Computed values

At the HSE06 level, Pb₄S₃Se (space group No. 65) shows a calculated widest gap in the density of states around E_F of 0.780 eV and a calculated energy gap between occupied and unoccupied states of 0.780 eV. According to v2-sregTM, a neutral rhodium-on-lithium antisite (Rh_Li) in layered LiRhO₂ (space group No. 166) (calculated in a cell of 28 atoms) has a calculated widest gap in the density of states around E_F of 0.885 eV and a calculated energy gap between occupied and unoccupied states of 0.885 eV. At the r2SCANh level, a neutral H interstitial in MnCr2Se4 (space group P-1) (28-atom cell) shows a calculated widest gap in the density of states around E_F of 1.097 eV, a calculated energy gap between occupied and unoccupied states of 1.097 eV, a total magnetic moment per cell of 1 Bohr magnetons and a highest spin magnetic moment among all atomic sites of 4.352 Bohr magnetons. According to HSE06, Li2BaSiTe4 (space group I-42m) has a calculated widest gap in the density of states around E_F of 1.414 eV and a calculated energy gap between occupied and unoccupied states of 1.414 eV. According to HSE06, RbNa₂H₃ (space group No. 71) has a calculated widest gap in the density of states around E_F of 4.074 eV and a calculated energy gap between occupied and unoccupied states of 4.074 eV. At the DD-r2SCANH level, Mg₂CdO₃ (space group No. 9) shows a calculated widest gap in the density of states around E_F of 4.546 eV and a calculated energy gap between occupied and unoccupied states of 4.546 eV. According to RS-DDH, magnesium nitride (space group No. 194) has a calculated widest gap in the density of states around E_F of 2.877 eV and a calculated energy gap between occupied and unoccupied states of 2.877 eV. In the lab, Mg3N2 (anti-bixbyite, Ia-3) shows a band gap of 2.8 eV. According to r2SCAN50, sulfur substituting for oxygen (S_O) (site 1 of 4) in modified spinel zinc silicate (1 out of 16) has a calculated widest gap in the density of states around E_F of 6.727 eV and a calculated energy gap between occupied and unoccupied states of 6.727 eV. When undoped Zn2SiO4 (willemite, R-3) is measured, the band gap is 5.4 eV. According to HSE06+D3(BJ), Ca substituting for Zr in ZrS3 (space group P21/m) (1 in 8) has a calculated widest gap in the density of states around E_F of 1.071 eV, a calculated energy gap between occupied and unoccupied states of 0.748 eV, a total magnetic moment per cell of 2 Bohr magnetons and a highest spin magnetic moment among all atomic sites of 0.246 Bohr magnetons. Experimentally, undoped ZrS3 (monoclinic, P21/m) has an optical gap of 2.17 eV (single crystal, optical transmission). At the r²SCAN level, antimony substituting for silicon (Sb_Si) (site 1 of 4) in silica (space group No. 1) (1 out of 16) shows a calculated widest gap in the density of states around E_F of 3.420 eV and a calculated energy gap between occupied and unoccupied states of 1.341 eV. Experimentally, undoped SiO2 (amorphous, fused silica) has a band gap of 9.0 eV (298 K). At the HSE06 level, In substituting for Cd (site 1 of 2) in Mg2BeCdS4 (space group R3m) (1 in 6) shows a calculated widest gap in the density of states around E_F of 1.792 eV, a calculated energy gap between occupied and unoccupied states of 0.649 eV, a total magnetic moment per cell of 0.999 Bohr magnetons and a highest spin magnetic moment among all atomic sites of 0.291 Bohr magnetons. According to r²SCAN, a neutral sulfur-on-selenium antisite (S_Se) in CdAl₂S₃Se (space group No. 1) (calculated in a cell of 35 atoms) has a calculated widest gap in the density of states around E_F of 3.066 eV and a calculated energy gap between occupied and unoccupied states of 3.066 eV. According to TASK, Rb₂MnBr₄ (space group No. 139) has a calculated widest gap in the density of states around E_F of 4.588 eV and a calculated energy gap between occupied and unoccupied states of 4.588 eV. At the HSE06 level, InWO₄F (space group No. 12) shows a calculated widest gap in the density of states around E_F of 6.146 eV and a calculated energy gap between occupied and unoccupied states of 6.146 eV. At the HSE06 level, Pb substituting for Al in Sr2AlNbO6 (space group Fm-3m) (1 in 4) shows a calculated widest gap in the density of states around E_F of 2.668 eV and a calculated energy gap between occupied and unoccupied states of 0.000 eV. According to MGGAC, a neutral vacancy on the vanadium sublattice (v_V) in MgVSiO₅ (space group No. 9) (calculated in a cell of 32 atoms) has a calculated widest gap in the density of states around E_F of 1.189 eV and a calculated energy gap between occupied and unoccupied states of 1.189 eV.